First-principles data

otherwise H-terminated Si(110), band of the rock of CH3 bonded to Si (mixed with the wag of SiH2 bonded to C and Ge; 2 modes per cell) at the reacting site after the step SiH3CH3(g) → SiH2CH3* + H* (at two bonded surface atoms (bare Ge and bare Ge)), simulation cell of 1.3 nm² by DFT-PBEsol (remark: the product may have lower forms) -> intensity-weighted centroid of the harmonic frequencies 825 1/cm